rhombohedral Ti3CrB4 [R-3m] was studied in SCAN, where its mean density of states in a window of roughly ±0.2 eV centred on EF equals 0.396 states/eV per atom. Within HSE, ThCuPO [P4/nmm] (+2% biaxial strain in the (110) plane) is found to have a mean density of states in a window of roughly ±0.2 eV centred on EF of 0.018 states/eV per atom. Within GGA-PBEsol, orthorhombic Cu5Fe [Cmmm] (remark: doubtful: two programs disagree under PBEsol) is found to have a mean density of states in a window of roughly ±0.2 eV centred on EF of 0.794 states/eV per atom and a largest atomic spin magnetic moment of 2.657 μB. Within GGA-PBEsol, trigonal Zr5TaSiC3 [P3m1] (constrained to the Ti5TaSiC3 lattice) is found to have a mean density of states in a window of roughly ±0.2 eV centred on EF of 0.434 states/eV per atom. Within HSE, trigonal Cr4Zn2CS [P-3m1] (remark: not the ground state; doubtful: the cell isn't fully relaxed) is found to have a mean density of states in a window of roughly ±0.2 eV centred on EF of 0.338 states/eV per atom, a spin polarization near the Fermi level of -3.11 % and a largest atomic spin magnetic moment of 3.425 μB. hexagonal Fe4SnC2Se [P-6m2] (constrained to the V4SnC2Se lattice) was studied in LAK, where its mean density of states in a window of roughly ±0.2 eV centred on EF equals 0.495 states/eV per atom, its spin polarization near the Fermi level equals 3.04 % and its largest atomic spin magnetic moment equals 3.179 μB. Within GGA-PBEsol, hexagonal BaPd2 [P6/mmm] is found to have a mean density of states in a window of roughly ±0.2 eV centred on EF of 0.225 states/eV per atom, a modulus of rigidity (Hill average) of 23.04 GPa, a Young's modulus (Voigt–Reuss–Hill average) of 61.70 GPa, an elastic tensor component C11 of 124.4 GPa, an elastic tensor component C12 of 77.71 GPa and an elastic tensor component C13 of 34.95 GPa. Ta2CrZn [P4/mmm] was studied in r²SCAN, where its mean density of states in a window of roughly ±0.2 eV centred on EF equals 0.379 states/eV per atom, its ⟨vF⟩ equals 3.030 10⁵ m/s, its modulus of rigidity (Hill average) equals 74.79 GPa, its Young's modulus (Voigt–Reuss–Hill average) equals 199.3 GPa, its elastic tensor component C11 equals 323.0 GPa and its elastic tensor component C12 equals 142.1 GPa.